Computed values

PET-OMat-S (machine-learned potential) run on Cu₂GeSTe₂ [Imm2, no. 44] finished: formation energy from the elements = -0.15 eV/atom
SevenNet-0 (machine-learned potential) run on AlTe [Fm3̄m, no. 225] finished: V/N = 26.3 Å^3/atom
HSE06 run on MnP-type IrSi [Pnma, no. 62] finished: electronic density of states near the Fermi level (within about 0.4 eV) = 0.292 states/eV per atom
r2SCAN run on TaNiPt [C2/m], 2 + 2 superlattice finished: formation energy from the elements = -0.53 eV/atom
MACE-MPA-0 (machine-learned potential) run on Mn2Cu5Ni5 [Pmm2], 1 + 1 superlattice (remark: not the ground state) finished: V/N = 11.8 Å^3/atom
r2SCAN run on Cu10AlIn [P-62m], 1 + 1 superlattice finished: V/N = 12.5 Å^3/atom
HSE06 run on ordered CuCNSe₀.₅S₀.₅ [P3m1, no. 156], 2 + 2 superlattice finished: electron band mass = 0.51 mₑ
HSE06 run on Sc₄Ir₂CoNi [R3̄m, no. 166], 1 + 1 superlattice finished: electronic density of states near the Fermi level (within about 0.4 eV) = 0.450 states/eV per atom
LAK run on AgSbSe [Pnma, no. 62] (remark: doubtful: it includes the strain energy of another functional's geometry) finished: formation energy from the elements = -0.18 eV/atom
PET-MAD-S 1.6 (machine-learned potential) run on AlAg [P3̄m1, no. 164], 4 + 4 superlattice finished: bulk modulus B = 88 GPa
PBEsol run on ordered Ba₀.₅Sr₀.₅Cu₃Si [P2₁/m, no. 11], 2 + 2 superlattice finished: V/N = 17.7 Å^3/atom
PET-OMat-S (machine-learned potential) run on TaWCo8Cu2 [P-4m2], 1 + 1 superlattice finished: V/N = 11.8 Å^3/atom